DFT-r2SCAN predicts that ordered Hf2Zr0.5Ti0.5N2O3 (space group Cm, No. 8) (at 2 GPa) has an optical absorption threshold at 10 per micron of 2.957 eV, a 589 nm reflectivity of 18.80 %, an index of refraction at 589 nm of 2.531, an optical extinction coefficient at a wavelength of 589 nm of 0.000, an index of refraction at 193 nm of 2.466 and an optical extinction coefficient at a wavelength of 193 nm of 1.055.